transition-state theory on r2SCAN+rVV10 predicts that the reaction O-[C3H9Si]* + MoCl5 → O-MoCl4* + [C3H9Si]Cl at a full inhibitor layer of (dimethylamino)trimethylsilane (bound by SiMe3(NMe2) + H* → SiC3H9* + C2H7N; 2.8 per nm²) on amorphous SiO2 with 4.1 OH per nm² (1.45 nm² cell, gas at 10 Pa) (remark: not checked against measurements; one patch of a glass that a learned potential made; the slab has a lower form; with estimated vibrations) has a log₁₀ of the net reaction rate per surface site (s⁻¹) at 250 °C, side reactions ignored of -12.0, a log₁₀ of the net reaction rate per surface site (s⁻¹) at 400 °C, side reactions ignored of -9.5 and a log₁₀ of the net reaction rate per surface site (s⁻¹) at 550 °C, side reactions ignored of -7.8.
transition-state theory on ωB97M-V//r2SCAN+rVV10 gives the reaction O-H* + Hf(OtBu)4 → O-Hf(OtBu)3* + tBuOH (Hf(OtBu)4 = tetrakis(tert-butoxo)hafnium) at a full inhibitor layer of aniline (bound by aniline + OH* → C6H6N* + H2O; 4.2 per nm²) on non-crystalline HfO₂ with 6.7 surface OH groups per square nanometer (1.19 nm² slab cell, gas phase at 10 Pa) (remark: not checked against measurements; a surface atom is drawn up, over an unknown barrier; an unconfirmed saddle; crowded by its periodic images; one patch of a glass that a learned potential made; the separated products may be too high; with estimated vibrations) a log₁₀ of the net reaction rate per surface site (s⁻¹) at 150 °C, side reactions ignored of -21.9, a log₁₀ of the net reaction rate per surface site (s⁻¹) at 250 °C, side reactions ignored of -19.3 and a log₁₀ of the net reaction rate per surface site (s⁻¹) at 350 °C, side reactions ignored of -17.5.
transition-state theory on optB88-vdW//r2SCAN+rVV10 gives the reaction [C2H3O2]* + RuCpEt(CO)2 → [C2H3O2]Ru(C5H5)Et(CO)* + CO (RuCpEt(CO)2 = dicarbonyl(cyclopentadienyl)(ethyl)ruthenium) at a full inhibitor layer of acetic acid (bound by AcOH + NH2* → C2H3O2* + NH3; 4.3 per nm²), less one molecule per cell, on a-Si₃N₄ with 4.3 NH₂/nm² and 4.3 NH/nm² (1.16 nm² slab cell, gas phase at 10 Pa) (remark: not checked against measurements; an unconfirmed saddle; its edge-sharing tetrahedra may be unusually reactive; one patch of a glass that a learned potential made; the slab has a lower form; with estimated vibrations) a log₁₀ of the net reaction rate per surface site (s⁻¹) at 150 °C, side reactions ignored of -21.5, a log₁₀ of the net reaction rate per surface site (s⁻¹) at 250 °C, side reactions ignored of -17.9 and a log₁₀ of the net reaction rate per surface site (s⁻¹) at 350 °C, side reactions ignored of -15.5.
transition-state theory on optB88-vdW//r2SCAN+rVV10 predicts that the reaction Ru(PhEt)(Et-chd) → Ru(PhEt)* + Et-chd* (Ru(PhEt)(Et-chd) = (1-ethyl-1,4-cyclohexadiene)(ethylbenzene)ruthenium) at a full inhibitor layer of butanethiol (bound by BuSH → C4H9S* + ½ H2; 5.7 per nm²), less one molecule per cell, on bare Ru(0001) surface (1.57 nm² slab cell, gas phase at 10 Pa) (remark: not checked against measurements; from a constrained structure, not a true saddle; the final products' energy is unknown; with estimated vibrations) has a log₁₀ of the net reaction rate per surface site (s⁻¹) at 150 °C, side reactions ignored of -51.3, a log₁₀ of the net reaction rate per surface site (s⁻¹) at 250 °C, side reactions ignored of -41.5 and a log₁₀ of the net reaction rate per surface site (s⁻¹) at 350 °C, side reactions ignored of -34.9.
transition-state theory on optB88-vdW//r2SCAN+rVV10 predicts that the reaction [C5H7O2]* + Mo(NMe2)4 → NMe2* + [C5H7O2]Mo(NMe2)3* (Mo(NMe2)4 = tetrakis(dimethylamido)molybdenum) at a full inhibitor layer of acetylacetone (enol) (bound by Hacac → C5H7O2* + ½ H2; 3.4 per nm²), less one molecule per cell, on bare TiN(100) (1.78 nm² cell, gas at 10 Pa) (remark: not checked against measurements; an unconfirmed saddle; other bonds change too; the product can fall back, so it assumes a further step that takes 1 s; with estimated vibrations) has a log₁₀ of the net reaction rate per surface site (s⁻¹) at 150 °C, side reactions ignored of -27.3, a log₁₀ of the net reaction rate per surface site (s⁻¹) at 250 °C, side reactions ignored of -23.4 and a log₁₀ of the net reaction rate per surface site (s⁻¹) at 350 °C, side reactions ignored of -21.3.
transition-state theory on r2SCAN+rVV10 predicts that the reaction [CH2O]* + HfI4 → I* + [CH2O]HfI3* at a full inhibitor layer of trimethoxy(propyl)silane (bound by Si(nPr)(OMe)3 → SiC5H13O2* + CH2O* + ½ H2; 2.0 per nm²) on bare W(110) surface (1.48 nm² slab cell, gas phase at 10 Pa) (remark: not checked against measurements; from a constrained structure, not a true saddle; the product can fall back, so it assumes a further step that takes 1 s; the true top may be higher; with estimated vibrations) has a log₁₀ of the net reaction rate per surface site (s⁻¹) at 150 °C, side reactions ignored of -4.9, a log₁₀ of the net reaction rate per surface site (s⁻¹) at 250 °C, side reactions ignored of -4.4 and a log₁₀ of the net reaction rate per surface site (s⁻¹) at 350 °C, side reactions ignored of -5.3.
transition-state theory on rev-vdW-DF2//r2SCAN+rVV10 gives the reaction [C4H10O3P]* + Mo(cht)(CO)3 → [C4H10O3P]Mo(cht)(CO)2* + CO (Mo(cht)(CO)3 = tricarbonyl(cycloheptatriene)molybdenum) at a full inhibitor layer of butylphosphonic acid (bound by BuPO3H2 + OH* → PC4H10O3* + H2O; 5.4 per nm²) on amorphous Al2O3 with 7.2 OH per nm² (1.11 nm² cell, gas at 10 Pa) (remark: not checked against measurements; a higher saddle may lie on the way; from a constrained structure, not a true saddle; one patch of a glass that a learned potential made; the reference layer relaxed to a lower form; the slab has a lower form; with estimated vibrations) a log₁₀ of the net reaction rate per surface site (s⁻¹) at 150 °C, side reactions ignored of -30.6, a log₁₀ of the net reaction rate per surface site (s⁻¹) at 250 °C, side reactions ignored of -25.2 and a log₁₀ of the net reaction rate per surface site (s⁻¹) at 350 °C, side reactions ignored of -21.5.